Calculated properties

Within r²SCAN+rVV10, the band of the O-H stretch of weakly hydrogen-bonded OH bonded to Si (the lower in wavenumber of 2 such; 2 modes per cell) at the reacting site before the step O-SiMe3* + Si2Cl6 → O-Si(SiCl3)Cl2* + SiMe3Cl (earlier: SiMe3(NMe2) binds at O-H and loses NMe2 as HNMe2; SiCl3 = trichlorosilyl) on low-cristobalite SiO2(101) (single-silanol coverage: 4.9 nm⁻²) (1.6 nm² cell) (remark: such values missed their lab check in r2SCAN+rVV10; rough for a hydrogen-bonded group) is found to have an anharmonic wavenumber (Morse estimate) of 3494 cm-1.